We ran HISS on interstitial H near SiO2-covered polar faces of Al0.25Ga0.75N (in a-SiO2, 3.6 Å from interface 2 with the N face (000-1) of Al0.25Ga0.75N, relaxed with 1 O bond(s) at charge +1 and 1 Ga bond(s) at charge -1) (remark: one site in one model; shallow levels aren't counted; includes a wider rearrangement of the stack) and found that its stable charge state at the VBM of Al0.25Ga0.75N is 1 e and its lowest-energy charge state with the Fermi level at the Al0.25Ga0.75N CBM is -1 e.
We ran HSE06 on an interstitial O atom near the interface of Al2O3 with Al0.25Ga0.75N(0001) (0.5 Å into the Al0.25Ga0.75N from interface 1, the Ga face, (0001), of Al0.25Ga0.75N against Al2O3, bonded to 1 Al + 3 Ga at charge +2, bonded to 1 Al + 2 Ga at charge -2) (remark: one site in one model; shallow levels aren't counted; includes a wider rearrangement of the stack; the defect moves or rebonds away from this site; its depth differs with its charge) and found that its stable charge state at the VBM of Al0.25Ga0.75N is 2 e and its lowest-energy charge state with the Fermi level at the Al0.25Ga0.75N CBM is -2 e.
When a •N≡Si2Ga dangling bond with an added F, near the interface of Si3N4 on polar-face Al0.25Ga0.75N (1.4 Å into the a-Si3N4 layer from interface 1 with the (0001) metal face of Al0.25Ga0.75N) is calculated with r²SCAN (remark: one site in one model; shallow levels aren't counted; a lower structure may be missing; the passivant doesn't stay bonded at the defect; the defect moves or rebonds away from this site; a nearby site is lower; a lower state of another sort isn't counted; the carrier is trapped on other atoms nearby), the stable charge state at the VBM of Al0.25Ga0.75N is 1 e and the lowest-energy charge state with the Fermi level at the Al0.25Ga0.75N CBM is -2 e.